Ni2CrWO8 [Pmma], (211) surface
functional: DFT (r2SCAN)
surface energy: 0.57 J/m2

Co6MnTa [Fm-3m, no. 225], double counting: fixed, bands: r2scan, kelvin: 600
functional: r²SCAN+DMFT at 600 K with a fixed double counting, paramagnetic, with an assumed rate for phonons
resistivity at 600 K by DMFT: 50 μΩ cm
Seebeck coefficient at 600 K by DMFT: 14 μV/K

GeSb2Te4 [R3m]
functional: DFT (r2SCAN)
electron-phonon coupling λ with 0.1 holes per atom in r2SCAN: 0.44
logarithmic mean energy of the phonons that couple with 0.1 holes per atom in r2SCAN: 7.5 meV
superconducting temperature by anisotropic theory with 0.1 holes per atom in r2SCAN: 0.5 K
superconducting temperature with 0.1 holes per atom in r2SCAN: 0.5 K

MoNbO4 [Pbcn, no. 60]
functional: r²SCAN+DMFT at 600 K with no U on the anions
remark: as a metal, which may be false
weight of the conductivity under 0.5 eV by DMFT, as a share of the bands': 34 %
daylight transmittance of a metal's 10 nm film by DMFT: 61 %
solar absorptance of a metal's flat surface by DMFT: 66 %
absorption coefficient at 633 nm by DMFT: 30.9 per μm
reflectance at 633 nm by DMFT: 34 %
gap of the paramagnet in DMFT's optics: 0.0 eV

Ta9Fe21Al10 [P4/mmm]
functional: r²SCAN+DMFT at 600 K with a fixed double counting, paramagnetic, with an assumed rate for phonons
resistivity at 600 K by DMFT: 2365 μΩ cm

spinel CdIn2Se4
functional: r²SCAN+rVV10
density: 5.92 g/cm³
energy above competing phases: -21 meV/atom
cohesive energy: 3.20 eV/atom
expt.: CdIn2Se4 (tetragonal pseudocubic, P-42m): density = 5.54 g/cm³

Cs3Al3OSe4S [P-1]
functional: DFT (r2SCAN)
energy of formation: -1.62 eV/atom

C3V2W [P63/mmc, no. 194], (10-10) surface
functional: DFT (r2SCAN)
surface energy: 2.89 J/m2

S18Sc14Ti [C2/m, no. 12]
functional: DFT (r2SCAN)
largest atomic moment: 1.11 μB
magnetisation: 0.00 T
size of the spin polarisation at Fermi level: 0.00 %
lead of parallel spins over the best other order: -10 meV per magnetic atom

CdGa4ON4 [Imm2], no spin
functional: DFT (r2SCAN)
energy of formation: -0.71 eV/atom

BaCsLaTe7 [Cmcm, no. 63]
functional: r²SCAN, from the optical spectrum
plasma energy of the free electrons: 6.13 eV

BRh5RuZr2 [I4mm, no. 107]
functional: DFT (r2SCAN)
volume: 14.3 Å³/atom

Al3Ge2IrRe2 [P4mm, no. 99]
functional: Meep, on r²SCAN
contrast of the mask's dense lines: 93.9 %
mask's difference in best focus between two pitches: 4.9 nm

Cu2Pb5Se6 [P4mm, no. 99]
functional: hybrid DFT (HSE06)
computed least direct gap: 0.74 eV
density: 7.66 g/cm³
energy above competing phases: 34 meV/atom

Ni6O8Pt [Fm-3m, no. 225], temperature: 300
functional: r²SCAN+U
share of the heat-carrying phonons' scattering that is by four-phonon collisions at 300 K by the Boltzmann equation in r2SCAN+U: 6.7 %
free path beyond which half of the heat is carried at 300 K by the Boltzmann equation in r2SCAN+U: 134.9 nm

InGaTe2 [Pm]
functional: HSE06+D3
volume: 31.2 Å³/atom